Relaxed structures from a DFT study of interstitial P in B4C (Cm)

They can include metastable forms and reference structures, such as a clean host or a free molecule. Learned potentials proposed many of the starting structures, and made any amorphous part.

A periodic cell (B96C24P, charge +4, net moment 1 μB), relaxed in HSE06 with forces of up to 0.13 eV/Å left:
121
Lattice="-4.8622 0 8.8409 -8.7521 -5.594 -0.0004 8.7521 -5.594 0.0004" pbc="T T T"
C -2.634 -2.815 0.029
B -4.349 -2.821 0.057
B 0.956 -9.75 0.419
B 0.897 -7.051 0.489
B -3.501 -6.986 0.513
B 5.251 -6.964 0.544
B -3.492 -4.262 0.534
B 5.256 -4.259 0.517
B 0.855 -4.182 0.523
B 0.896 -1.467 0.458
B -0.526 -10.258 1.311
B -1.985 -9.313 1.319
B -1.997 -7.515 1.327
B -6.336 -6.535 1.28
B 2.377 -6.507 1.342
B -6.326 -4.726 1.275
B 2.374 -4.707 1.345
B -0.545 -0.933 1.341
B -4.932 -7.516 1.406
B 3.792 -7.503 1.431
B -0.569 -6.539 1.404
B -0.58 -4.719 1.425
B -4.941 -3.734 1.418
B -1.994 -3.729 1.361
B 3.809 -3.729 1.424
B -1.988 -1.916 1.352
B 1.01 -9.758 2.162
B 0.94 -7.041 2.244
B 0.995 -1.467 2.186
B -3.436 -6.993 2.259
B -3.442 -4.25 2.271
B 0.928 -4.192 2.268
B 5.324 -4.244 2.259
B -3.443 -1.404 2.281
B -8.597 -5.596 2.629
B -6.873 -5.621 2.701
B -2.565 -8.414 2.77
B 1.799 -5.615 2.784
B -2.571 -2.833 2.797
B -4.359 -8.417 2.888
B 0.01 -5.629 2.886
B -4.376 -2.836 2.898
C 1.062 -8.432 3.052
C -3.329 -5.623 3.086
C 5.408 -5.618 3.083
C 1.058 -2.796 3.077
B -0.305 -8.384 3.457
B 4.048 -5.606 3.52
B -0.291 -2.877 3.53
B -4.678 -5.627 3.553
C -1.614 -8.398 4.082
C -6.024 -5.624 4.061
C 2.731 -5.626 4.083
C -1.626 -2.87 4.09
P -9.382 -5.654 4.274
C -5.095 -8.421 4.372
B -2.483 -5.613 4.402
C -0.744 -5.635 4.371
B 6.183 -5.638 4.437
B -6.836 -2.843 4.367
C -5.13 -2.849 4.381
B 1.928 -2.825 4.402
B -1.704 -9.708 4.942
B -5.954 -6.987 4.924
B -1.616 -7.031 4.895
B 2.8 -6.98 4.917
B -5.98 -4.285 4.926
B 2.804 -4.258 4.929
B -1.583 -4.215 4.944
B -1.654 -1.567 4.983
B -4.455 -9.311 5.748
B -4.454 -7.528 5.73
B 1.408 -7.478 5.831
B -3.048 -6.542 5.83
B -0.113 -6.444 5.751
C -8.858 -4.779 5.835
B -0.056 -4.696 5.79
B -7.501 -3.787 5.844
B -4.487 -3.745 5.757
B -4.473 -1.948 5.768
B -3.056 -10.315 5.874
B -7.351 -7.536 5.874
B -8.795 -6.64 5.867
B -3.041 -4.719 5.859
B 1.377 -3.728 5.853
B -3.052 -0.958 5.879
B 0.042 -8.008 6.524
B -5.855 -6.995 6.686
B -1.544 -6.969 6.68
B 2.893 -6.979 6.69
B -5.931 -4.263 6.695
B -10.269 -4.245 6.676
B -1.517 -4.18 6.697
B 2.892 -4.241 6.68
B -1.522 -1.477 6.716
B -4.957 -8.409 7.192
B -9.351 -5.639 7.237
B -0.631 -5.568 7.246
B -5.02 -2.842 7.199
B -6.758 -8.424 7.338
B -11.172 -5.631 7.318
C -1.143 -8.445 7.432
B -2.436 -5.586 7.361
B -6.816 -2.811 7.39
C -5.733 -5.625 7.51
C 3.025 -5.616 7.484
C -1.378 -2.828 7.535
B -2.57 -8.208 7.783
B -7.054 -5.655 8.04
B 1.694 -5.579 8.012
B -2.723 -2.852 8.024
C -3.888 -8.381 8.402
C -8.415 -5.608 8.497
C 0.341 -5.624 8.497
C -4.079 -2.841 8.471
C -7.503 -8.417 8.808
C -11.856 -5.618 8.773
B -4.861 -5.62 8.828
C -3.142 -5.602 8.83
B -0.474 -2.83 8.832
B -4.825 -0.014 8.768

A periodic cell (B96C24P, charge +1), relaxed in HSE06 with forces of up to 0.19 eV/Å left:
121
Lattice="-4.8622 0 8.8409 -8.7521 -5.594 -0.0004 8.7521 -5.594 0.0004" pbc="T T T"
C -2.62 -8.408 0.006
B 0.031 -5.599 0.046
C 1.748 -5.6 0.025
B -4.314 -2.8 0.037
C -2.59 -2.794 0.021
B 4.413 -2.837 0.037
B 0.964 -9.729 0.449
B -3.452 -4.238 0.547
B 0.919 -1.427 0.519
B -3.474 -6.99 0.558
B 0.885 -7.031 0.57
B 5.298 -6.959 0.568
B 5.286 -4.261 0.559
B 0.88 -4.158 0.583
B -0.488 -10.214 1.334
B -6.321 -6.503 1.334
B -6.282 -4.688 1.278
B -1.956 -9.282 1.355
B -4.914 -7.507 1.447
B -1.972 -7.495 1.377
B 2.387 -6.504 1.391
B 2.381 -4.695 1.394
B -4.886 -3.71 1.434
B -1.956 -3.713 1.382
B -1.944 -1.901 1.395
B -0.507 -0.873 1.404
B 3.836 -7.487 1.462
B -0.551 -6.507 1.474
B -0.549 -4.698 1.476
B 3.834 -3.734 1.47
B 1.109 -9.687 2.153
B -7.73 -7.008 2.239
B -3.417 -6.987 2.3
B 0.936 -7.034 2.333
B -3.402 -4.244 2.292
B 5.364 -4.24 2.305
B 0.922 -4.14 2.344
B -3.398 -1.4 2.313
B -6.854 -5.556 2.739
B -8.572 -5.448 2.678
B -2.535 -8.399 2.822
B 1.821 -5.593 2.825
B -2.533 -2.842 2.839
B -4.337 -8.408 2.925
B 0.033 -5.604 2.949
B -4.324 -2.817 2.919
C 1.059 -8.424 3.112
C -3.287 -5.618 3.125
C 5.502 -5.622 3.147
C 0.97 -2.741 3.126
B -0.29 -8.929 3.547
B -4.63 -5.609 3.602
B 4.138 -5.598 3.586
B -0.395 -2.311 3.681
C -1.606 -8.375 4.118
C -5.98 -5.583 4.099
C 2.797 -5.594 4.097
B -9.347 -5.023 4.143
C -1.692 -2.976 4.176
C -9.453 -6.51 4.292
C -5.09 -8.395 4.402
C -0.684 -5.634 4.434
B -6.784 -2.792 4.41
C -5.048 -2.806 4.412
B 1.899 -2.79 4.416
B -2.321 -0.082 4.42
B -2.43 -5.654 4.461
B 2.81 -4.229 4.944
B -1.771 -9.613 5.022
B -5.944 -6.963 4.957
B -1.514 -7.044 4.951
B 2.849 -6.953 4.954
B -1.552 -4.274 4.97
B -5.876 -4.229 4.964
B -1.791 -1.736 5.083
B -4.449 -9.3 5.765
B -4.424 -7.508 5.769
B -0.03 -6.513 5.796
B -0.04 -4.73 5.797
B -4.379 -3.717 5.794
B -4.423 -1.921 5.786
B -3.039 -10.333 5.929
B -7.352 -7.529 5.912
B 1.418 -7.446 5.875
B -8.832 -6.676 5.853
B -2.98 -6.55 5.882
B -2.98 -4.744 5.894
P -8.723 -4.6 5.877
B 1.375 -3.726 5.87
B -7.193 -3.581 5.94
B -3.038 -0.931 5.967
B -5.845 -6.975 6.715
B -1.461 -7.038 6.717
B -5.787 -4.225 6.741
B -1.471 -4.228 6.726
B 2.895 -4.224 6.697
B -5.823 -1.367 6.712
B -1.59 -9.74 6.81
B -1.568 -1.495 6.813
B -4.974 -8.394 7.216
B -4.936 -2.795 7.244
B -9.392 -5.693 7.309
B -0.589 -5.625 7.25
B -6.757 -8.414 7.357
B -11.18 -5.633 7.383
B -2.392 -5.629 7.371
B -6.703 -2.763 7.395
C 3.056 -5.591 7.51
C -1.326 -8.385 7.588
C -5.701 -5.6 7.552
C -1.348 -2.873 7.584
B 1.714 -5.596 8.006
B -2.67 -8.288 8.05
B -7.02 -5.645 8.088
B -2.679 -2.875 8.085
C -4.02 -8.353 8.481
C -8.39 -5.621 8.528
C 0.379 -5.613 8.531
C -4.026 -2.802 8.54
B -13.569 -5.58 8.811
C -11.848 -5.592 8.814

A periodic cell (B96C24P, charge +5), relaxed in HSE06 with forces of up to 0.15 eV/Å left:
121
Lattice="-4.8622 0 8.8409 -8.7521 -5.594 -0.0004 8.7521 -5.594 0.0004" pbc="T T T"
C -2.634 -2.826 0.021
B -4.344 -2.823 0.062
B 0.946 -9.763 0.423
B 0.894 -7.051 0.494
B -3.499 -6.988 0.517
B 5.251 -6.96 0.545
B -3.493 -4.27 0.536
B 5.254 -4.256 0.52
B 0.855 -4.183 0.524
B 0.896 -1.471 0.457
B -0.53 -10.268 1.312
B -1.984 -9.317 1.32
B -1.994 -7.518 1.327
B -6.335 -6.539 1.276
B 2.377 -6.507 1.339
B -6.328 -4.731 1.271
B 2.376 -4.708 1.345
B -1.989 -1.917 1.345
B -0.546 -0.94 1.339
B -4.931 -7.516 1.407
B 3.791 -7.5 1.426
B -0.57 -6.541 1.407
B -0.58 -4.719 1.425
B -4.946 -3.736 1.417
B -1.995 -3.733 1.362
B 3.809 -3.729 1.425
B 1.01 -9.767 2.159
B 0.943 -7.043 2.245
B 0.997 -1.473 2.184
B -3.434 -6.995 2.26
B -3.445 -4.248 2.271
B 0.931 -4.192 2.268
B 5.323 -4.245 2.261
B -3.442 -1.401 2.279
B -8.594 -5.603 2.626
B -6.871 -5.627 2.698
B -2.565 -8.414 2.77
B 1.801 -5.617 2.784
B -2.573 -2.827 2.793
B -4.359 -8.418 2.89
B 0.013 -5.628 2.883
B -4.383 -2.83 2.893
C 1.059 -8.441 3.048
C -3.322 -5.619 3.081
C 5.407 -5.619 3.083
C 1.064 -2.799 3.076
B -0.316 -8.383 3.422
B -4.673 -5.645 3.54
B 4.046 -5.604 3.521
B -0.288 -2.866 3.521
C -1.609 -8.388 4.083
C -6.017 -5.634 4.052
C 2.728 -5.632 4.087
C -1.624 -2.855 4.083
P -9.378 -5.64 4.271
C -5.093 -8.423 4.372
B -2.48 -5.599 4.393
C -0.744 -5.617 4.365
B 6.183 -5.635 4.435
B -6.855 -2.872 4.368
C -5.137 -2.838 4.382
B 1.931 -2.825 4.401
B -1.708 -9.701 4.932
B -5.951 -6.99 4.923
B -1.63 -7.025 4.887
B 2.795 -6.984 4.914
B -5.967 -4.298 4.913
B 2.806 -4.259 4.928
B -1.578 -4.197 4.937
B -1.645 -1.554 4.98
B -4.449 -9.309 5.747
B -4.454 -7.526 5.73
B -0.12 -6.417 5.722
B 1.382 -7.543 5.831
B -3.063 -6.518 5.822
C -8.839 -4.776 5.848
B -0.06 -4.674 5.785
B -4.486 -3.748 5.759
B -4.478 -1.948 5.756
B -3.049 -10.307 5.87
B -7.347 -7.533 5.873
B -8.783 -6.623 5.871
B -3.039 -4.71 5.854
B -7.454 -3.83 5.85
B 1.383 -3.725 5.853
B -3.05 -0.948 5.878
B -0.009 -7.868 6.611
B -5.853 -6.999 6.687
B -1.571 -6.954 6.672
B -5.913 -4.282 6.695
B -10.246 -4.246 6.665
B -1.518 -4.17 6.692
B 2.894 -4.246 6.678
B -1.516 -1.474 6.715
B -5.872 -1.402 6.696
B -4.957 -8.412 7.19
B -9.348 -5.643 7.247
B -5.007 -2.842 7.199
B -6.758 -8.427 7.339
B -11.166 -5.629 7.322
B -0.629 -5.562 7.251
C -1.166 -8.445 7.435
B -2.449 -5.575 7.355
B -6.791 -2.845 7.396
C -5.73 -5.633 7.513
C 3.017 -5.628 7.477
C -1.373 -2.826 7.535
B -2.588 -8.237 7.846
B -7.05 -5.671 8.049
B 1.698 -5.563 8.028
B -2.714 -2.848 8.042
C -3.909 -8.39 8.417
C -8.412 -5.611 8.502
C 0.339 -5.622 8.497
C -4.075 -2.844 8.471
C -7.5 -8.417 8.809
C -11.858 -5.62 8.77
B -4.86 -5.622 8.83
C -3.144 -5.602 8.829
B -0.47 -2.828 8.832
B -4.831 -0.024 8.765

A periodic cell (B96C24P, charge +5), relaxed in DD-RSH-CAM with forces of up to 0.16 eV/Å left:
121
Lattice="-4.8622 0 8.8409 -8.7521 -5.594 -0.0004 8.7521 -5.594 0.0004" pbc="T T T"
C -2.634 -2.826 0.021
B -4.344 -2.823 0.062
B 0.947 -9.761 0.422
B 0.893 -7.053 0.494
B -3.5 -6.986 0.516
B 5.25 -6.958 0.544
B -3.494 -4.271 0.536
B 5.254 -4.258 0.52
B 0.855 -4.181 0.525
B 0.896 -1.472 0.457
B -0.531 -10.266 1.312
B -1.984 -9.317 1.32
B -1.994 -7.518 1.326
B -6.335 -6.54 1.276
B 2.377 -6.507 1.338
B -6.328 -4.732 1.27
B 2.376 -4.707 1.344
B -1.989 -1.917 1.344
B -0.547 -0.941 1.339
B -4.932 -7.515 1.407
B 3.79 -7.499 1.426
B -0.571 -6.541 1.407
B -0.581 -4.718 1.425
B -4.947 -3.737 1.417
B -1.995 -3.734 1.362
B 3.808 -3.729 1.425
B 1.011 -9.765 2.159
B 0.944 -7.045 2.246
B 0.997 -1.474 2.185
B -3.433 -6.993 2.26
B -3.445 -4.249 2.272
B 0.932 -4.19 2.269
B 5.324 -4.246 2.261
B -3.442 -1.4 2.279
B -8.594 -5.602 2.627
B -6.871 -5.627 2.699
B -2.565 -8.414 2.771
B 1.801 -5.617 2.786
B -2.573 -2.827 2.795
B -4.36 -8.418 2.892
B 0.013 -5.628 2.885
B -4.385 -2.83 2.895
C 1.06 -8.441 3.047
C -3.321 -5.62 3.081
C 5.408 -5.619 3.082
C 1.064 -2.799 3.076
B -0.315 -8.385 3.423
B -4.672 -5.645 3.54
B 4.046 -5.604 3.521
B -0.288 -2.864 3.522
C -1.61 -8.387 4.082
C -6.017 -5.634 4.051
C 2.728 -5.631 4.087
C -1.625 -2.855 4.083
P -9.379 -5.639 4.271
C -5.093 -8.423 4.371
B -2.48 -5.599 4.391
C -0.745 -5.617 4.363
B 6.182 -5.635 4.434
B -6.856 -2.873 4.366
C -5.138 -2.838 4.38
B 1.931 -2.825 4.399
B -1.708 -9.7 4.931
B -5.952 -6.988 4.923
B -1.63 -7.026 4.886
B 2.795 -6.983 4.914
B -5.967 -4.3 4.913
B 2.805 -4.261 4.928
B -1.578 -4.196 4.937
B -1.645 -1.556 4.979
B -4.449 -9.309 5.746
B -4.454 -7.526 5.729
B -0.119 -6.416 5.721
B 1.381 -7.542 5.83
B -3.064 -6.519 5.821
C -8.838 -4.775 5.849
B -0.059 -4.673 5.785
B -4.487 -3.749 5.758
B -4.479 -1.948 5.755
B -3.05 -10.307 5.87
B -7.347 -7.532 5.873
B -8.782 -6.624 5.871
B -3.04 -4.709 5.854
B -7.455 -3.832 5.851
B 1.383 -3.725 5.853
B -3.051 -0.949 5.879
B -0.012 -7.868 6.61
B -5.852 -6.998 6.688
B -1.571 -6.954 6.673
B -5.912 -4.284 6.696
B -10.246 -4.246 6.665
B -1.517 -4.168 6.692
B 2.896 -4.247 6.678
B -1.516 -1.476 6.715
B -5.871 -1.4 6.697
B -4.956 -8.412 7.191
B -9.348 -5.644 7.249
B -5.006 -2.842 7.2
B -6.758 -8.427 7.341
B -11.167 -5.629 7.324
B -0.628 -5.562 7.253
C -1.164 -8.447 7.436
B -2.45 -5.575 7.358
B -6.791 -2.845 7.399
C -5.729 -5.633 7.514
C 3.018 -5.628 7.477
C -1.372 -2.826 7.536
B -2.586 -8.234 7.843
B -7.05 -5.671 8.049
B 1.699 -5.563 8.028
B -2.713 -2.848 8.043
C -3.908 -8.389 8.416
C -8.412 -5.611 8.502
C 0.34 -5.622 8.497
C -4.075 -2.844 8.471
C -7.5 -8.417 8.808
C -11.858 -5.62 8.769
B -4.86 -5.622 8.829
C -3.144 -5.602 8.829
B -0.469 -2.828 8.831
B -4.83 -0.024 8.764

A periodic cell (B96C24P, charge +4, net moment 1 μB), relaxed in DD-RSH-CAM with forces of up to 0.13 eV/Å left:
121
Lattice="-4.8622 0 8.8409 -8.7521 -5.594 -0.0004 8.7521 -5.594 0.0004" pbc="T T T"
C -2.634 -2.815 0.028
B -4.349 -2.821 0.057
B 0.957 -9.748 0.419
B 0.897 -7.053 0.488
B -3.502 -6.984 0.513
B 5.25 -6.962 0.544
B -3.492 -4.264 0.534
B 5.255 -4.26 0.517
B 0.854 -4.18 0.523
B 0.896 -1.468 0.458
B -0.526 -10.257 1.311
B -1.984 -9.313 1.319
B -1.996 -7.515 1.326
B -6.336 -6.536 1.28
B 2.377 -6.507 1.341
B -6.326 -4.726 1.274
B 2.374 -4.707 1.345
B -0.546 -0.934 1.341
B -4.933 -7.515 1.406
B 3.791 -7.502 1.431
B -0.57 -6.54 1.404
B -0.581 -4.718 1.425
B -4.942 -3.735 1.419
B -1.993 -3.729 1.361
B 3.808 -3.73 1.424
B -1.988 -1.915 1.352
B 1.011 -9.757 2.162
B 0.942 -7.042 2.244
B 0.995 -1.469 2.187
B -3.436 -6.992 2.259
B -3.442 -4.252 2.272
B 0.929 -4.19 2.269
B 5.325 -4.245 2.26
B -3.442 -1.403 2.282
B -8.597 -5.595 2.63
B -6.873 -5.621 2.702
B -2.565 -8.413 2.771
B 1.799 -5.615 2.785
B -2.571 -2.833 2.799
B -4.361 -8.416 2.89
B 0.009 -5.629 2.888
B -4.378 -2.836 2.901
C 1.063 -8.432 3.051
C -3.328 -5.623 3.086
C 5.409 -5.619 3.083
C 1.059 -2.796 3.077
B -0.305 -8.386 3.458
B 4.048 -5.606 3.52
B -0.291 -2.875 3.531
B -4.677 -5.627 3.554
C -1.615 -8.397 4.081
C -6.025 -5.625 4.06
C 2.73 -5.626 4.082
C -1.626 -2.87 4.09
P -9.382 -5.653 4.275
C -5.096 -8.421 4.37
B -2.483 -5.613 4.401
C -0.744 -5.635 4.369
B 6.183 -5.638 4.436
B -6.836 -2.843 4.365
C -5.131 -2.849 4.38
B 1.928 -2.825 4.401
B -1.705 -9.707 4.941
B -5.955 -6.986 4.924
B -1.616 -7.032 4.894
B 2.8 -6.979 4.916
B -5.981 -4.287 4.925
B 2.803 -4.26 4.929
B -1.583 -4.214 4.944
B -1.655 -1.569 4.982
B -4.454 -9.312 5.747
B -4.454 -7.528 5.729
B 1.408 -7.477 5.831
B -3.049 -6.543 5.83
B -0.112 -6.443 5.75
C -8.857 -4.777 5.836
B -0.056 -4.695 5.79
B -7.502 -3.789 5.843
B -4.487 -3.746 5.757
B -4.473 -1.948 5.767
B -3.057 -10.314 5.874
B -7.351 -7.535 5.874
B -8.794 -6.642 5.867
B -3.041 -4.718 5.859
B 1.377 -3.729 5.854
B -3.052 -0.959 5.879
B 0.038 -8.009 6.522
B -5.854 -6.994 6.687
B -1.543 -6.969 6.681
B 2.894 -6.978 6.691
B -5.931 -4.265 6.696
B -10.269 -4.244 6.676
B -1.516 -4.178 6.698
B 2.893 -4.242 6.681
B -1.522 -1.479 6.717
B -4.956 -8.409 7.193
B -9.351 -5.64 7.238
B -0.63 -5.567 7.248
B -5.019 -2.842 7.2
B -6.758 -8.424 7.341
B -11.173 -5.631 7.321
C -1.141 -8.446 7.433
B -2.437 -5.585 7.364
B -6.816 -2.811 7.394
C -5.732 -5.625 7.51
C 3.027 -5.616 7.485
C -1.377 -2.828 7.536
B -2.569 -8.205 7.779
B -7.054 -5.655 8.039
B 1.696 -5.579 8.012
B -2.723 -2.852 8.024
C -3.887 -8.381 8.401
C -8.415 -5.607 8.497
C 0.341 -5.624 8.497
C -4.079 -2.84 8.471
C -7.503 -8.416 8.807
C -11.856 -5.618 8.771
B -4.86 -5.62 8.827
C -3.142 -5.602 8.83
B -0.474 -2.83 8.831
B -4.824 -0.013 8.767

A periodic cell (B96C24P, charge +1), relaxed in DD-RSH-CAM with forces of up to 0.21 eV/Å left:
121
Lattice="-4.8622 0 8.8409 -8.7521 -5.594 -0.0004 8.7521 -5.594 0.0004" pbc="T T T"
C -2.619 -8.408 0.005
B 0.031 -5.599 0.045
C 1.748 -5.6 0.024
B -4.314 -2.8 0.036
C -2.591 -2.793 0.02
B 4.413 -2.837 0.036
B 0.964 -9.727 0.449
B -3.453 -4.24 0.546
B 0.919 -1.429 0.519
B -3.475 -6.989 0.558
B 0.884 -7.033 0.569
B 5.298 -6.957 0.568
B 5.286 -4.263 0.559
B 0.879 -4.156 0.583
B -0.488 -10.213 1.334
B -6.321 -6.504 1.333
B -6.281 -4.688 1.277
B -1.956 -9.282 1.355
B -4.915 -7.506 1.447
B -1.972 -7.495 1.377
B 2.387 -6.504 1.39
B 2.381 -4.695 1.394
B -4.887 -3.711 1.434
B -1.955 -3.713 1.381
B -1.944 -1.901 1.394
B -0.508 -0.874 1.403
B 3.835 -7.486 1.462
B -0.552 -6.507 1.474
B -0.55 -4.697 1.476
B 3.834 -3.735 1.47
B 1.11 -9.686 2.154
B -7.728 -7.01 2.24
B -3.417 -6.986 2.301
B 0.936 -7.036 2.334
B -3.401 -4.246 2.293
B 5.365 -4.242 2.306
B 0.921 -4.138 2.345
B -3.397 -1.399 2.314
B -6.854 -5.556 2.74
B -8.57 -5.45 2.677
B -2.535 -8.398 2.824
B 1.821 -5.593 2.826
B -2.533 -2.842 2.841
B -4.337 -8.408 2.927
B -4.326 -2.818 2.921
B 0.032 -5.604 2.952
C 1.06 -8.423 3.111
C -3.286 -5.618 3.125
C 5.502 -5.622 3.147
C 0.971 -2.742 3.126
B -0.289 -8.926 3.549
B -4.629 -5.609 3.603
B 4.138 -5.598 3.587
B -0.395 -2.31 3.681
C -1.606 -8.374 4.118
C -5.98 -5.583 4.098
C 2.796 -5.594 4.096
B -9.347 -5.023 4.143
C -1.691 -2.976 4.176
C -9.45 -6.51 4.288
C -5.091 -8.395 4.4
C -0.684 -5.633 4.433
B -6.784 -2.792 4.408
C -5.049 -2.807 4.411
B 1.898 -2.791 4.415
B -2.321 -0.083 4.419
B -2.431 -5.654 4.46
B 2.809 -4.231 4.944
B -1.773 -9.611 5.022
B -5.945 -6.962 4.956
B -1.514 -7.045 4.95
B 2.847 -6.951 4.953
B -1.552 -4.273 4.969
B -5.877 -4.231 4.963
B -1.79 -1.736 5.082
B -4.45 -9.3 5.764
B -4.423 -7.508 5.768
B -0.03 -6.513 5.796
B -0.04 -4.729 5.796
B -4.379 -3.718 5.794
B -4.423 -1.922 5.785
B -3.04 -10.332 5.931
B -7.352 -7.529 5.912
B 1.417 -7.445 5.875
B -8.832 -6.677 5.853
B -2.981 -6.551 5.882
B -2.98 -4.743 5.893
P -8.725 -4.6 5.877
B 1.374 -3.727 5.87
B -7.194 -3.581 5.94
B -3.039 -0.932 5.968
B -5.845 -6.974 6.715
B -1.459 -7.039 6.718
B -5.787 -4.227 6.741
B -1.47 -4.226 6.726
B 2.896 -4.226 6.698
B -5.822 -1.366 6.713
B -1.591 -9.738 6.812
B -1.568 -1.496 6.813
B -4.974 -8.394 7.217
B -4.936 -2.796 7.245
B -9.392 -5.693 7.311
B -0.588 -5.625 7.252
B -6.757 -8.414 7.36
B -11.181 -5.633 7.385
B -2.393 -5.628 7.373
B -6.704 -2.763 7.397
C 3.058 -5.591 7.51
C -1.325 -8.384 7.589
C -5.7 -5.601 7.553
C -1.347 -2.874 7.585
B 1.715 -5.597 8.006
B -2.669 -8.287 8.05
B -7.02 -5.645 8.087
B -2.679 -2.875 8.085
C -4.02 -8.353 8.48
C -8.39 -5.621 8.529
C 0.379 -5.613 8.53
C -4.026 -2.802 8.539
B -13.568 -5.58 8.809
C -11.848 -5.592 8.813
